Mo2N3Zr (#193), W_Mo defect, on 1 of 12 sublattice sites | HSE12 (remark: doubtful: the cell isn't fully relaxed) | density of states N(E) averaged over approximately EF ± 0.4 eV 0.353 states/eV per atom
F6PdSb (#225) | PET-MAD-S 1.6 (machine-learned potential) | volume 19 Å³ per atom
Hf6NO (#148), C_N defect, on 1 of 4 sublattice sites | SOGGA11 | density of states N(E) averaged over approximately EF ± 0.4 eV 0.559 states/eV per atom
FePt4 (R-3m), (10-11) surface, 9.4 Å film | MACE-MPA-0 (machine-learned potential) | surface energy 2.0 J/m^2
CoGaOs3 (#8) | r²SCAN | ΔHf 0.2 eV atom⁻¹
Ag2InLa5 (#140) | GGA-PBEsol | density of states N(E) averaged over approximately EF ± 0.4 eV 1.332 states/eV per atom
Ca3Cu2Ga9 (#71), Si_Ga defect (6-fold site), 11.1% Si substitution | HISS | density of states N(E) averaged over approximately EF ± 0.4 eV 0.213 states/eV per atom
Cd2HgSeTe2 (#5), neutral V_Se defect, pure-element reservoirs, 24-atom supercell | r²SCAN | defect formation enthalpy ΔHf 2.1 eV
La3O6Y (#187), neutral V_La defect (site 2 of 3), pure-element reservoirs, 30-atom supercell | HSE (remark: doubtful: it includes the strain energy of another functional's geometry) | defect formation enthalpy ΔHf 11.6 eV
ordered Mg0.4Cd0.6S0.2Te0.8(11-20) surface (#160), 6.7 Å thick | HISS | valence band maximum below the vacuum level 6.2 eV
BCCo5Ga (#44) | GGA-PBEsol | ΔHf -0.1 eV atom⁻¹
ZrTiSi4 (P-1), (010) surface, 5.0 Å film | r²SCAN | surface energy 1.6 J/m^2